DFT results

Task: estimate the r2SCAN result for an O atom (bonded to 2 In and 1 Ga; 3.83 Å from the defect) at an O vacancy holding one H (charge +1; as H on metal; the missing O was bonded to 3 In and 1 Ga; nearest metals Ga at 1.8 Å, In at 2.3 Å, In at 2.4 Å, In at 2.8 Å and In at 3.7 Å) in amorphous ternary oxide containing indium and gallium in a mole ratio of 3 to 1 (remark: not checked against measurements; a learned potential made the glass; without the cell's charged background, about 0.2 eV higher per unit of positive charge; with the core hole its sign may differ).
Answer: O 1s BE shift (initial state only) vs. mean O BE of the defect-free film 0.40 eV and defect-induced initial-state shift in the O 1s binding energy of the same atom -0.04 eV

Q: What does CCSD(T)//ωB97X-D3(BJ) give for the gas-phase dissociative electron attachment e⁻ + CHFBr2 → CFBr2⁻ + H (remark: not checked against measurements)?
A: The thermochemical onset at 0 K is 1.74 eV.